* NbTcB3 [Cmcm]: DFT-r2SCAN calculated VBM–CBM gap 0.00 eV
* Ir2Ga3 [P-3m1]: DFT-r2SCAN V/N 15.7 Å3/atom
* monoclinic GaH$_5$Mg$_2$O$_6$Se$_2$W [Pm, no. 6]: r²SCAN+rVV10 magnetization M 0.00 μB per atom
* orthorhombic As$_2$Be$_3$Li$_3$P [Cmcm, no. 63]: DFT-r2SCAN V/N 15.1 Å3/atom
* cubic AsIn$_4$Te$_3$ [Pm$\bar{3}$m, no. 221]: DFT-r2SCAN ρ 6.71 g/cm^3, decomposition energy (negative if stable) 158 meV per atom, cohesive energy 2.71 eV per atom, electronic DOS g(E$_F$) 0.31 per eV per atom
* cubic NTa$_3$Zn$_3$ (111) surface [Fd$\bar{3}$m, no. 227]: DFT-r2SCAN surface energy σ 2.19 J m-2
* tetragonal CdPSb [P4$_1$, no. 76]: DFT-HSE06 calculated VBM–CBM gap 1.13 eV
* monoclinic Bi$_3$LaNb$_2$O$_{11}$PbTe [C2/m, no. 12]: DFT-HSE06 calculated VBM–CBM gap 0.00 eV